Computed values

| compound | space group | case | functional | remark | result |
|---|---|---|---|---|---|
| C34H42N6NiS4 | P-1 | at 3 GPa | r2SCAN+D3(BJ) | without LO-TO splitting | highest Γ-point phonon frequency 3248 cm^-1 |
| Hf4IrRh3As4 | P-43m | - | r2SCAN | - | harmonic average of the effective mass of holes over crystal directions 0.216 mₑ; modulus of rigidity (Hill average) 63.30 GPa; Hill Young's modulus EH 168.9 GPa; elastic tensor component C11 233.8 GPa; elastic tensor component C12 138.5 GPa |